First-principles data

We ran r²SCAN on orthorhombic yttrium nickelate and found that its enthalpy of formation is -2.52 eV/atom.